Computed values

Q: What does HSE06 hybrid DFT give for the calcium hafnium oxide CaHfO3 (Cmcm, no. 63)?
A: The computed smallest valence-to-conduction band separation at the same k-point is 4.87 eV.

Q: What does r2SCAN meta-GGA give for the strontium aluminum tungsten oxide Sr3Al2W2O12 (P-4m2, no. 115)?
A: The V/N is 11.8 Å^3/atom.